DFT results

| compound | symmetry | system | method | remark | electron effective mass [mₑ] |
|---|---|---|---|---|---|
| Li4ZrTiSi2O10 | P4mm | +1.2% biaxial strain in the (001) plane | PW91+U | - | 2.01 |
| WMoSSe3 | Cm | -2.4% biaxial strain in the (100) plane, other dimensions held | PBE+D3(BJ) | doubtful | 0.43 |
| RbScTi2O6 | I-42m | at 5 GPa | r2SCAN | - | 1.36 |
| B₂NAs | P6̄m2 | - | rev-vdW-DF2 | - | 0.12 |
| TaPb₂LaO₆ | C2/m | - | mBJ | - | 0.45 |
| InGa5N6 | Cm | +1% biaxial strain in the (001) plane | PBE | - | 0.11 |
| Al₂BiScO₆ | P4/mmm | - | PBEsol | - | 0.54 |
| Sn₂Pb₄S₄TeSe | Amm2 | under biaxial strain of +1% in the (001) plane | PBE | - | 0.46 |